DFT results

Crystal  Symmetry  System  Functional  Remark  Result
C2GaNb4P  P-6m2, hexagonal  at 4.5 GPa  DFT (PBEsol)  -  calculated band gap 0.00 eV
V5Cr3  P4/mmm  +2% uniaxial strain along [110]  mBEEF  -  volume 12.2 Å³/atom
Au3Cu3Sn2  Pmmm, orthorhombic  -  rev-vdW-DF2  -  density of electronic states g(E) within roughly 0.2 eV on either side of the Fermi level 0.350 states/eV per atom
AlAs2Ga7Sb6  Pm, monoclinic  (001) in-plane biaxial strain of +0.8%  M05-2X  -  calculated smallest direct gap 2.532 eV
Li3Te4V  P-43m, cubic  -  hybrid DFT (HSE06)  -  calculated smallest direct gap 2.077 eV; harmonic mean of the directional hole effective masses 1.058 mₑ
V8N  P42/mnm  -  hybrid DFT (HSE06)  -  volume 12.1 Å³/atom
CoNb2Ru8Ta  Cm, monoclinic  -  WC  -  calculated band gap 0.00 eV
LiMgPdSn  P-42m  -  rev-vdW-DF2  -  calculated band gap 0.00 eV
UPd2Si2  I4/mmm  +3.6% biaxial strain in the (001) plane, other dimensions held  DFT (PBEsol)  -  density of electronic states g(E) within roughly 0.4 eV on either side of the Fermi level 1.655 states/eV per atom; elastic strain energy 41.16 meV per atom; mean in-plane stress (negative in compression) 9.925 GPa
S2Zr  P6_3mc, hexagonal  lattice parameters set to ZrSe2 values  HSEsol  -  calculated smallest direct gap 2.472 eV
Ge2Mn  I4/mmm, tetragonal  -  PBEsol+DMFT  -  max. long-lived d moment (PM state) 1.233 μ_B; largest instantaneous d-electron local moment 2.218 μ_B; quasiparticle mass enhancement 3.541
As2Mo2P  Imm2, orthorhombic  Imm2-type order, 10% pairs of dissimilar atoms  MACE-MPA-0 (machine-learned potential)  -  configurational energy relative to the ordered Imm2 structure containing 30% unlike pairs 11.26 meV per atom
Ba2CuFeO4  C2/m, monoclinic  at 4.5 GPa  hybrid DFT (HSE06)  -  calculated smallest direct gap 2.960 eV; largest on-site spin moment 2.622 μ_B
Ir4SnZn3  I4/mmm, tetragonal  -  hybrid DFT (HSE06)  without LO-TO splitting  highest optical phonon frequency at Γ 238 1/cm
BiCsGeI6  P-31c, trigonal  -  MACE-MPA-0 (machine-learned potential)  -  G_H 3.08 GPa; isotropic Young's modulus in the Voigt–Reuss–Hill (VRH) scheme 8.28 GPa; highest Gamma-point phonon wavenumber of the calculated cell 169.4 1/cm; configurational energy (P312 ordering taken as zero) -0.024 meV per atom; Voigt-Reuss-Hill Poisson ratio ν_VRH 0.344; longitudinal sound speed in the polycrystalline material 1.783 km s⁻¹
Fe6NiPt  Fm-3m, cubic  -  EAM (force field)  -  bulk modulus B 140 GPa